DFT results

| compound | space group | system | method | remark | result |
|---|---|---|---|---|---|
| 2H-tungsten(IV) selenide | P6_3/mmc | Ta_i | DD-RSH-CAM | - | nearest-neighbour Ta–Se distance, charge state +2 2.60 Å; nearest-neighbour Ta–Se distance, charge state +1 2.60 Å; nearest-neighbour Ta–Se distance, charge state 0 2.30 Å; nearest-neighbour Ta–Se distance, charge state -2 2.32 Å |
| As2Se3 (diarsenic triselenide) | C2/m | Ta_As, Wyckoff position 4i, 6-fold coordinated by Se, average bond length 2.68 Å | r2SCAN+rVV10 | this charge state isn't settled | nearest-neighbour Ta–Se distance, charge state +2 2.46 Å; off-centre displacement of the Ta atom at charge +2 0.04 Å; nearest-neighbour Ta–Se distance, charge state 0 2.43 Å; off-centre displacement of the Ta atom at charge 0 0.19 Å; nearest-neighbour Ta–Se distance, charge state -2 2.58 Å; off-centre displacement of the Ta atom at charge -2 0.60 Å |
| Ta on Mo's site in free-standing monolayer 2H-MoSe2 | - | - | hybrid DFT (HSE06) | such sites, shapes and spins missed their lab check | nearest-neighbour Ta–Se distance in charge state -1 2.56 Å; Bader partial charge on the Ta atom, cell charge -1 1.66 e |
| cristobalite-like GeSe2 | I-42d | Ta on Ge's site | r2SCAN+rVV10 | - | nearest-neighbour Ta–Se distance, charge state -2 2.44 Å; off-centre displacement of the Ta atom at charge -2 0.42 Å |